First-principles data

1. CH3COOH(aq) + Si(CH3)(OSiH3)3(aq) → Si(CH3)(OSiH3)2(OC(O)(CH3))(aq) + SiH3(OH)(aq), undissociated molecules at 1 mol/L in pure water, no explicit solvent: ωB97M-V/C-PCM//B3LYP-D4 (remark: checked against only a few measurements) ΔG at 25 °C 25.1 kJ mol⁻¹
2. electron ionization of gaseous CN with loss of a neutral carbon atom to leave N⁺ + 2e⁻, parent molecule: cyano radical: B2GP-PLYP-D3(BJ)//ωB97X-D3(BJ) (remark: not checked against measurements) thermochemical threshold at 0 K 21.95 eV
3. tetragonal RhLi4H5 (I4/mmm), r2SCAN structure: PBEsol + Boltzmann transport with a constant mean free path (remark: the same calculation in r2SCAN missed its lab check) 295 K ordinary Hall coeff. (low field, B along a, − for electrons, + for holes) -0.011 ×10⁻¹⁰ m³/C, 295 K low-field ordinary Hall coefficient (B along c, electrons negative, holes positive) -6.26 ×10⁻¹⁰ m³/C, orientationally averaged weak-field ordinary Hall coefficient at 295 K -2.09 ×10⁻¹⁰ m³/C
4. amorphous SiO2 with 4.1 OH per nm², reaction [C2H3O2]* + Ru(EtCp)2 → EtCp* + [C2H3O2]Ru(EtCp) (Ru(EtCp)2 = bis(ethylcyclopentadienyl)ruthenium) at a full inhibitor layer of acetic acid (bound by AcOH + OH* → C2H3O2* + H2O; 3.4 per nm²), 1.45 nm² cell, gas at 10 Pa: transition-state theory on rev-vdW-DF2//r²SCAN+rVV10 (remark: not checked against measurements; from a constrained structure, not a true saddle; one patch of a glass that a learned potential made; the slab has a lower form; with estimated vibrations) log10(r_net / s⁻¹) per site at 150 °C, competing reactions neglected -31.4, log10(r_net / s⁻¹) per site at 250 °C, competing reactions neglected -26.0, log10(r_net / s⁻¹) per site at 350 °C, competing reactions neglected -22.3
5. dissociation of Ta(NH2)Br* into Ta(NH)Br* and H* on N-terminated ε-TaN(10-11): optB88-vdW//rev-vdW-DF2 (remark: the same calculation in rev-vdW-DF2 missed its lab check) forward activation barrier from the adsorbed reactant 0.91 eV
6. single Ir atom on free-standing monolayer 1H-MoS2 with a single Mo vacancy, where it lands, in a periodic sheet of 80 atoms: HSE06+rVV10 on r²SCAN+rVV10 geometries E_HOMO vs. vacuum level on the side with the atom -5.37 eV, E_LUMO vs. vacuum level on the side with the atom -4.59 eV
7. YAG garnet, nitrogen at an interstitial site: G0W0@r²SCAN + r²SCAN relaxation energies (remark: a lower state may be missing; the host's gap may be too narrow; not converged with the cell's size; not checked against measurements) (-1/0) level relative to the valence band maximum 3.92 eV
8. dipolar dissociation (DD) channel e⁻ + ZrCl2(NH2) → Cl⁻ + [ZrCl(NH2)]⁺ + e⁻ (gas phase): r²SCAN-D4//ωB97X-D3(BJ) (remark: not checked against measurements) thermochemical threshold at 0 K 8.39 eV
9. CoAl (Pm-3m), free-standing 0.42 nm thick (100) film, 3 atomic layers, both faces Al-terminated: r²SCAN on rescaled PBEsol geometries (remark: not checked against measurements) energy per atom relative to the bulk crystal at 0 K (excess atoms referenced to Al metal) 0.433 eV per atom, excess energy per unit nominal surface area at 0 K with metallic aluminum as the reference for surplus atoms 1.31 J m⁻²
10. In2O3 (Ia-3) with Nb on 6.25% of the In sites (1.9×10²¹ cm⁻³), periodic array of neutral dopants, site beside 6 O, at the undoped r2SCAN lattice, site symmetry 2, no spin-orbit coupling: TASK on r²SCAN geometries (remark: not checked against measurements; another form is close in energy, and other methods may prefer it) mean energy of the second-lowest majority-spin Nb d level in the conduction band (above the valence band edge) 4.62 eV, bottom of the second-lowest majority-spin Nb d level in the conduction band (above the valence band edge) 4.57 eV, top of the second-lowest majority-spin Nb d level in the conduction band (above the valence band edge) 4.72 eV, filling of the second-lowest majority-spin Nb d level in the conduction band 0.0 %, share on Nb of the second-lowest majority-spin Nb d level in the conduction band 70 %
11. gas-phase oxidative addition Ru(CH3)Cp(CO) + SiH2Cl2 → Ru(SiH2Cl)(CH3)CpCl(CO): ωB97X-D3(BJ) (remark: the bond is only partly broken in the product) reaction entropy change ΔS at 298 K and a pressure of 1 bar -199.0 J/(mol K), change in zero-point energy on reaction 13.4 kJ mol⁻¹
12. tetragonal Al3Zr (zirconium trialuminide) (I4/mmm), zirconium vacancy, D023 structure: r2SCAN (remark: this method missed its lab check on diffusion in compounds) activation energy for migration within the ab plane 3.64 eV, E_a for diffusion in the a–b plane, formation energy included, stoichiometric material at 300 °C 5.26 eV
13. cubic SnPdMgLi (F-43m), r2SCAN structure: HSE06 + Boltzmann transport with a constant relaxation time (remark: the same calculation in r2SCAN missed its lab check on Hall coefficients for a constant mean free path) ordinary R_H at 295 K (low-field limit, negative if electron-like) 2.05 ×10⁻¹⁰ m³/C
14. clean Pt(111) surface, reaction Hf(NMe2)4 → C8H23HfN4* + H* (by C-H scission; Hf(NMe2)4 = tetrakis(dimethylamido)hafnium) at a full inhibitor layer of aniline (bound by aniline → aniline*; 1.8 per nm²), 1.67 nm² cell: optB88-vdW//r²SCAN+rVV10 (remark: not checked against measurements) transition-state level, with the zero of energy at the separated reactants -0.26 eV, activation energy E_a referenced to the adsorbed state 1.04 eV, transition-state energy difference between the inhibited and uninhibited surfaces (inhibited − uninhibited, each at its best site) 2.66 eV, reaction energy from the separated reactants to the adsorbed products -0.84 eV
15. Cl atom elimination from CoCl(OH) upon gas-phase electron capture to leave the Co(OH)⁻ anion: B2GP-PLYP-D3(BJ)//ωB97X-D3(BJ) (remark: not checked against measurements) thermochemical threshold at 0 K 3.36 eV
16. gas-phase ion-pair formation e⁻ + ZnMe(OtBu) → Zn(OtBu)⁺ + CH3⁻ + e⁻: B2GP-PLYP-D3(BJ)//ωB97X-D3(BJ) (remark: not checked against measurements) thermochemical threshold at 0 K 11.19 eV